Calculated properties

| Formula | Theory | Remark | Result |
|---|---|---|---|
| gas-phase reaction YCl2I → YCl2 + I | a collision-limit estimate on r²SCAN-D4//PBE0-D3(BJ) | not checked against measurements | common logarithm of an upper bound on the high-pressure-limit rate constant in s⁻¹ at 200 °C -24.5; common logarithm of an upper bound on the high-pressure-limit rate constant in s⁻¹ at 300 °C -17.4; common logarithm of an upper bound on the high-pressure-limit rate constant in s⁻¹ at 400 °C -12.4 |
| the gas-phase reaction TiCl4(NMe3) → TiCl4 + NMe3 | a collision-limit estimate on ωB97M-V//PBE0-D3(BJ) | not checked against measurements | common logarithm of an upper bound on the high-pressure-limit rate constant in s⁻¹ at 200 °C 11.2; common logarithm of an upper bound on the high-pressure-limit rate constant in s⁻¹ at 300 °C 12.5 |
| gas-phase reaction SiCl3(OSiH3) → SiCl3 + OSiH3 | a collision-limit estimate on PBE0-D3(BJ) | not checked against measurements | common logarithm of an upper bound on the high-pressure-limit rate constant in s⁻¹ at 200 °C -39.9; common logarithm of an upper bound on the high-pressure-limit rate constant in s⁻¹ at 300 °C -29.6; common logarithm of an upper bound on the high-pressure-limit rate constant in s⁻¹ at 400 °C -22.4 |
| gas-phase reaction Si(CH2tBu)F3 → SiF3 + CH2tBu | a collision-limit estimate on ωB97M-V//PBE0-D3(BJ) | not checked against measurements | common logarithm of an upper bound on the high-pressure-limit rate constant in s⁻¹ at 200 °C -26.5; common logarithm of an upper bound on the high-pressure-limit rate constant in s⁻¹ at 300 °C -18.3; common logarithm of an upper bound on the high-pressure-limit rate constant in s⁻¹ at 400 °C -12.6 |
| gas-phase reaction SnH3Et → SnH3 + Et | a collision-limit estimate on r²SCAN-D4//PBE0-D3(BJ) | not checked against measurements | common logarithm of an upper bound on the high-pressure-limit rate constant in s⁻¹ at 200 °C -7.7; common logarithm of an upper bound on the high-pressure-limit rate constant in s⁻¹ at 300 °C -3.1; common logarithm of an upper bound on the high-pressure-limit rate constant in s⁻¹ at 400 °C 0.1 |
| the gas-phase reaction [In(NMe2)]2 → 2 In(NMe2) | a collision-limit estimate on ωB97M(2)//PBE0-D3(BJ) | not checked against measurements | common logarithm of an upper bound on the high-pressure-limit rate constant in s⁻¹ at 200 °C 5.5; common logarithm of an upper bound on the high-pressure-limit rate constant in s⁻¹ at 300 °C 7.7; common logarithm of an upper bound on the high-pressure-limit rate constant in s⁻¹ at 400 °C 9.3 |
| the gas-phase reaction Sn(OiPr)2 → Sn(OiPr) + OiPr | a collision-limit estimate on CCSD(T)//PBE0-D3(BJ) | not checked against measurements | common logarithm of an upper bound on the high-pressure-limit rate constant in s⁻¹ at 200 °C -19.8; common logarithm of an upper bound on the high-pressure-limit rate constant in s⁻¹ at 300 °C -12.9; common logarithm of an upper bound on the high-pressure-limit rate constant in s⁻¹ at 400 °C -8.0 |
| the gas-phase reaction WCl2(OH)4 → WCl(OH)4 + Cl | a collision-limit estimate on ωB97M-V//PBE0-D3(BJ) | not checked against measurements | common logarithm of an upper bound on the high-pressure-limit rate constant in s⁻¹ at 200 °C -10.0; common logarithm of an upper bound on the high-pressure-limit rate constant in s⁻¹ at 300 °C -5.3; common logarithm of an upper bound on the high-pressure-limit rate constant in s⁻¹ at 400 °C -2.0 |